DFT results

| Crystal | Space group | Case | experiment | Theory | Remark | Result |
|---|---|---|---|---|---|---|
| HfSeTe | P-3m1 | - | - | rVV10 | without LO-TO splitting | top zone-centre optical mode 202 cm^-1 |
| TiNbAu | P4/nmm | +0.8% axial strain in the [100] direction | - | DFT (r2SCAN) | - | unit-cell edge length c 9.242 Å; ρ 10.82 g/cm3; mean nearest-neighbour distance 2.764 Å; d_min(Nb–first shell) 2.799 Å; longest Nb bond length in the first coordination shell 3.365 Å; mean transverse strain ε_trans -0.281 % |
| RaPbSe2 | R-3m | - | - | PET-MAD-S 1.6 (machine-learned potential) | - | ΔEf -1.40 eV/atom |
| ε-Ag3Sn | Pmmn | +1% isotropic strain within the (001) plane | - | DFT (PBEsol) | without LO-TO splitting | top zone-centre optical mode 155 cm^-1 |
| Nb3Cu | Pm-3n | - | - | mBEEF | - | atomic volume 16.2 Å^3/atom |
| Ti2CSi MAX phase | - | +1% isotropic strain within the (0001) plane | - | HISS | - | min. optical phonon freq. at Γ (imag. as negative) 126.3 cm^-1 |
| RaAuSeF | P4/nmm | - | - | PET-MAD-S 1.6 (machine-learned potential) | - | min. optical phonon freq. at Γ (imag. as negative) -52.68 cm^-1 |
| gallium mononitride | P42/mnm | - | - | RPA@r2SCAN | - | ΔE relative to the WZ phase 59.98 meV atom⁻¹ |
| ZrTi2B6 | R-3m | on the lattice of Ti2GaB6 | - | DFT-LDA | - | DOS within ~0.2 eV of EF 0.131 states/eV per atom |
| Ta2W4Mo | R-3m | - | - | DFT (PBEsol) | - | ΔEf -0.12 eV/atom |
| magnesium selenate | Pmn21 | - | MgSeO4 (phase not stated): formation enthalpy = -968.51 kJ/mol (298 K) | DFT-LDA | doubtful: it includes the strain energy of another functional's geometry | ΔEf -1.72 eV/atom |
| Nb2Pd3 | Immm | - | - | DFT (PBEsol) | - | min. optical phonon freq. at Γ (imag. as negative) 90.61 cm^-1 |
| ordered Cd0.2Zn0.8Se0.2Te0.8 | R3m | -2.4% isotropic strain within the (10-10) plane | - | hybrid DFT (HSE06) | without LO-TO splitting | top zone-centre optical mode 229 cm^-1 |
| LiHfPtGa | F-43m | - | - | DFT (r2SCAN) | - | ρ 12.19 g/cm3; mean nearest-neighbour distance 2.711 Å; lattice parameter a 6.260 Å; avg. NN distance at the Ga site (8 neighbors) 2.711 Å |
| Ir3PtRh4 | R-3m | - | - | hybrid DFT (HSE06) | - | isotropic aggregate VS 3.235 km/s; θD from the mean sound velocity 445.9 K |
| D022 VPd3 | - | +4.5% [100]/[001] shear strain | - | PBEsol+SOC | - | DOS within ~0.2 eV of EF 0.857 states/eV per atom; largest on-site spin moment 0.489 μ_B; maximum absolute site-resolved orbital moment m_orb 0.005 μ_B |